Calculated properties

| Formula | Space group | Case | Theory | Remark | Result |
|---|---|---|---|---|---|
| α-cristobalite SiO2(101) with 4.9 single silanols per nm² | - | band of the O-H stretch of hydrogen-bonded OH bonded to Si (one mode per cell) at the reacting site before the step Hf-O-H* + SiMe3(NMe2) → Hf-O-SiMe3* + HNMe2 (earlier: HfCl4 binds at O-H and loses Cl as HCl, then H2O replaces the grafted group's Cl with OH, releasing HCl (three times)), 1.6 nm² cell | rev-vdW-DF2 | - | average bond length for the stretching mode 0.997 Å |
| amorphous Ga₂O₃ (a-Ga₂O₃) | - | Ga atom (bonded to 4 O; 3.74 Å from the defect) at an O vacancy (charge +2; the missing O was bonded to 3 Ga; nearest metals Ga at 1.6 Å, Ga at 2.5 Å, Ga at 2.7 Å, Ga at 3.2 Å and Ga at 3.3 Å) | HSE06 on r2SCAN geometries | such values missed their lab check; a learned potential made the glass | ⁷¹Ga NMR quadrupolar coupling parameter C_Q -11.3 MHz |
| SiC | P6₃mc | B_Si at the Si core of the Frank partial bounding an intrinsic stacking fault, 4H, 1/4[0001] Burgers vector, ⟨11-20⟩ line, (0001) fault, lowest core configuration found, one defect per 12.3 Å of dislocation line | HSE06 on r2SCAN geometries | the same calculation in r2SCAN missed its lab check in Si | dislocation binding energy for a Fermi level 0.59 eV above the valence band maximum, positive if attractive 3.26 eV; dislocation binding energy for a Fermi level 2.27 eV above the valence band maximum, positive if attractive 1.00 eV |
| tetragonal P4mm BaTiO₃(001) slab between two VN(001) contacts held at the same potential | - | 16 cation planes thick, ending in TiO2 below and BaO above, rock-salt VN strained to fit the film, abrupt single-domain model, polarized away from the top interface, at the interface that the polarization points away from | r2SCAN+rVV10 | not checked against measurements | d_int (last cation plane of the film to first plane of the electrode) 2.77 Å; intralayer buckling of the electrode's 1st layer 0.75 Å; areal charge density σ of the nearer electrode half from Bader analysis 1.75 e/nm²; average Bader charge of the film's outermost O atoms -1.23 e; Δz_max of the film's O beyond its outermost cations 0.57 Å |
| the reaction Ru(dmbd)(CO)3* → Ru(CO)3* + dmbd* on Ru(10-15) precovered with 5.9 CO per nm² | - | 1.69 nm² cell, dmbd: 2,3-dimethylbutadiene | optB88-vdW//rev-vdW-DF2 | the same calculation in rev-vdW-DF2 missed its lab check on clean surfaces' barriers; the clean surface was searched harder than the layer; no saddle was found on the path | shift in the gas-referenced energy maximum of the proposed path relative to the clean surface 0.88 eV |
| IrSi | Pnma | W migration by the vacancy mechanism, on Ir's site, paired with a vacancy of Ir, axes b < a < c | PBEsol on r2SCAN geometries | not checked against measurements | Eb(solute–vacancy), with Eb > 0 for attraction 0.14 eV |
| oxygen vacancy in low-density amorphous InGaZnO₄ (4.75 g/cm³) | - | sample #8, 168 atoms | HSE06 + transition-state theory with r2SCAN prefactors | a learned potential made the glass; not checked against measurements; corrected for the glass's own relaxation; a lower path may be missing | activation energy Ea for diffusion of the defect with charge +2 between 100 and 400 °C 1.36 eV; log10 of the Arrhenius prefactor of the diffusivity in cm²/s for charge +2 between 100 and 400 °C -2.6 |
| a-Ga-Zn-O (cation ratio Ga:Zn = 5:1) | - | O atom (bonded to 2 Ga and 1 Zn; 3.43 Å from the defect) at interstitial H (charge +1; as a hydroxyl; nearest metals Ga at 2.3 Å, Ga at 2.8 Å, Ga at 2.9 Å, Zn at 2.9 Å and Ga at 3.1 Å) | r2SCAN | such values missed their lab check; a learned potential made the glass | C_Q(¹⁷O) 4.92 MHz; asymmetry ηQ of the quadrupole coupling tensor 0.39 |
| wurtzite AlN(0001) thin-film capacitor with its top and bottom Pt(111) electrodes shorted together | - | 8 cation planes thick, fcc Pt strained to fit the film, abrupt single-domain model, with 1/3 H added for each outermost cation at its top interface, polarized away from the top interface, planes counted from the interface that the polarization points away from | r2SCAN+rVV10 | not checked against measurements; an electrode reconstructed | plane-resolved DOS at E = EF in cation plane no. 7 0.0046 per eV per cation; plane-resolved DOS at E = EF in cation plane no. 8 0.0095 per eV per cation |
| gaseous Cr(CO)5(SMe2) | - | name: pentacarbonyl(dimethyl sulfide)chromium | binary-encounter-Bethe (BEB) theory on G0W0 levels//ωB97X-D3(BJ) | not checked against measurements | Maxwellian-averaged ionization rate coefficient at an electron temperature of 2 eV 1.1e-15 m³/s; Maxwellian-averaged ionization rate coefficient at an electron temperature of 3 eV 6.5e-15 m³/s; Maxwellian-averaged ionization rate coefficient at an electron temperature of 5 eV 3.7e-14 m³/s; Maxwellian-averaged ionization rate coefficient at an electron temperature of 10 eV 1.9e-13 m³/s |
| O vacancy–F complex in the interface region of SiO₂ on Si(001), model no. 3 | - | 0.4 angstroms inside the SiO₂ (amorphous) from interface 1 | TASK | one site in one model; one charge is only metastable; the passivant doesn't stay bonded at the defect; its rebonding leaves an atom further out short of a bond; its depth differs with its charge; the same calculation in HSE06 missed its lab check | (+1/0) charge transition level above the Si VBM -0.17 eV |
| Pca2_1 Hf₀.₅Zr₀.₅O₂(111) ferroelectric capacitor with Rh(111) electrodes under short-circuit boundary conditions | - | 6 cation planes thick, ordered alloy, fcc Rh strained to fit the film, abrupt single-domain model, polarization counted from cubic fluorite, with 1/2 O removed and 1/2 N added for each outermost cation at its top interface, polarized away from the top interface | r2SCAN+rVV10 | not checked against measurements | normalized out-of-plane polarization P/P_bulk in the middle of the film 108 % |
| clean (010) face of orthorhombic NiSi (Pnma, shortest axis b) | - | B atom (bonded to 3 H, and to Si and 2 Ni of the surface) of intact adsorbed BH3, surface concentration Γ = 0.89 nm⁻² | r2SCAN on r2SCAN+rVV10 geometries | the thin slab distorts; the surface is metastable, as it has a lower form | Q_Bader of B (ground state) 1.07 e; net Bader charge of the core-ionized boron atom, core-hole charge included -0.62 e; screening electrons gained by the adsorbate with the core hole (Bader count, which overstates charge transfer) 0.91 |
| monoclinic HfO2 | P21/c | Zr on Hf's site next to interstitial N, charge +1 | r2SCAN | such values missed their lab check | initial-state O 1s BE shift vs. the perfect crystal (avg. of 2 atoms, 1.5 Å from defect center) 2.42 eV; ΔEB(O 1s) w.r.t. perfect bulk (initial-state approx., 1 atom, 2.3 Å from defect center) 0.23 eV; ΔEB(O 1s) w.r.t. perfect bulk (initial-state approx., 1 atom, 2.4 Å from defect center) 0.43 eV; ΔEB(O 1s) w.r.t. perfect bulk (initial-state approx., 1 atom, 2.5 Å from defect center) 0.26 eV; ΔEB(O 1s) w.r.t. perfect bulk (initial-state approx., 1 atom, 3.0 Å from defect center) 0.38 eV; initial-state ΔBE(O 1s) w.r.t. perfect crystal (one atom at r = 3.1 Å from defect center, 3rd highest value of 3 site types at this r) 0.09 eV |
| Si-O bond rupture in the Si(CF₃)(OH)₂-OSiH₃ model cluster by water in aqueous solution, representing a low-k film or a silane monolayer | - | 3 additional explicit water molecules, pure water, associative mechanism | ωB97M-V/C-PCM//B3LYP-D4 | this method missed its lab check | ΔG of the product complex vs. separated reactants (25 °C) 22.7 kJ mol⁻¹ |
| CHCHCHCHC(ads) → CHCHC(ads) + C₂H₂(ads) on HfSi(210) (Si termination, cell axes b < c < a) | - | - | RPBE//rev-vdW-DF2 | a much lower path may exist | activation barrier relative to the adsorbed reactant 1.75 eV |